Simulation summary

According to r2SCAN+U, CoCu7La8O24 in Pm-3m, No. 221 has a maximum local moment m_max of 1.38 μB, a volume magnetization μ0M of 0.00 T and an absolute value of the spin polarization at EF of 66 %.

At the RPBE level, the (001) surface plane of Pb4TlSe5 in I4/mmm, No. 139 (remark: relaxed again to a volume 9% larger than its try's) shows a RPBE ΔE_ads(*O) of 2.06 eV, a RPBE adsorption energy of CO of -0.02 eV and a difference in adsorption energy (O minus CO) calculated with the RPBE functional of 2.09 eV.

According to r2SCAN+U+rVV10, CaMn(C3H2O4)2·4H2O in C2/c, No. 15 has a shear modulus G of 14 GPa and a Young's modulus of elasticity of 37 GPa.

Experiment gives Sc2Si2O7 (C2/m) a density of 3.39 g/cm³. According to r²SCAN, thortveitite-type Sc2Si2O7 has a mass density of 3.39 g/cc and an atomization energy per atom of 6.83 eV/atom.

According to r²SCAN, the (111) surface plane of InHo2Se in Cmcm, No. 63 has a vacuum work function of 3.53 eV.

At the r²SCAN level, the (021) surface of W3B in Cmcm shows a vacuum work function of 4.84 eV.

At the HSE06 level, Cu2CaO4 in I4_1/a, No. 88 (element: Li) shows an average binding energy Eb of Li inserted into the lattice voids of 2.24 eV, an average Li insertion potential vs. Li metal of 2.24 V, a ΔV/V0 on Li insertion of 64.7 % and a calculated Eg after Li filling of 2.95 eV.

According to r²SCAN, the (102) surface plane of Al2Pd2La in P4/nmm, No. 129 has a surface energy γ of 1.32 J/m2.

At the r2SCAN+rVV10 level, Cu2ZnIn2S5 in Cm shows a shear modulus G of 28 GPa and a Young's modulus of elasticity of 74 GPa.

At the HSE06, as a correction to r2SCAN+rVV10 level, the (11-20) surface plane of Mo2PbTl2O8 in R-3m, No. 166 (against: GaAs) (remark: the crystal distorts in a learned potential) shows a HSE06-calculated ionization energy (IE) of 7.10 eV and a HSE06 electron affinity of 2.93 eV.

According to r²SCAN, Zr6P2N in C2/m, No. 12 has a shear modulus G of 80 GPa and a Young's modulus of elasticity of 204 GPa.

At the r²SCAN level, hollandite-type Mn4AgO8 shows an average volume per atom of 10.3 Å³ per atom.

At the r2SCAN+rVV10 level, Pd3LaSe4 in Pm-3n, No. 223 shows a formation energy from the elements of -0.99 eV/atom.

At the r2SCANh level, CdSiN2 in Pna2_1, No. 33 shows a magnetization M of 0.00 μB/atom.

According to r2SCAN+rVV10, IrNb3 in Pm-3n, No. 223 has a magnetization M of 0.00 μB/atom.

According to the study of adsorption in HSE06+D4 (starting from r2SCAN's structures), the (10-10) surface plane of Ta2Hf3Ge3 in P6_3/mcm, No. 193 has an energy change on hydrogen adsorption using the HSE06 hybrid functional with Grimme's D4 dispersion of -1.461 eV.

According to the Bethe-Salpeter equation (on r2SCAN's bands), Cs2Te2 in Pbam, No. 55 (gap: HSE06) has a lowest singlet exciton binding energy from the Bethe–Salpeter equation of 0.666 eV, an energy of the first bright exciton relative to the lowest singlet exciton of 653 meV, a splitting between the lowest singlet and the first non-dark singlet of 4 meV, a total oscillator strength f_tot of the first bright exciton of 1.95 per nm³, a f_osc (first bright exciton, optimal polarization) of 5.9 per nm³ and an energy of the lowest singlet exciton relative to the lowest triplet of 432.4 meV.

According to r2SCAN+rVV10, the (010) surface of Cd2ZnTe3 in Cc has a surface energy γ of 0.39 J/m2.

According to r²SCAN, TcPt15Se16 in Fmmm, No. 69 has a bulk modulus K of 110 GPa.

At the band alignment in G0W0 (on r2SCAN's bands) level, the (101) surface plane of chalcopyrite AlLiTe2 (remark: from the mean of two faces 0.8 eV apart; about 0.3 eV more on a face of like energy) shows a G0W0 ionization potential of 6.61 eV and an electron affinity χ at the G_0W_0 level of 2.88 eV.

At the PBEsol level, the (111) surface plane of Zr8Mg in Cmcm, No. 63 (remark: perhaps lowered by a distortion) shows a surface energy γ of 1.67 J/m2.

According to HSE06, Nb4Bi4PbBaO18 in Amm2, No. 38 has a calculated minimum direct energy gap of 3.42 eV.

At the the study of a defect in HSE06 (with r2SCAN's lattice and size correction) level, an O interstitial (O_{i}) in Zr3Er4O12 in P-1, No. 2 (remark: 4f levels left out) shows a HSE06 donor ionization energy of 5.08 eV, an EA − E_VBM of the defect (HSE06) of 1.94 eV and a depth of the deepest CTL from the closest band edge (HSE06 hybrid functional) of 1.94 eV.

According to HSE06, N7O16Sb8PF48 in Immm, No. 71 has a calculated band gap Eg of 5.52 eV.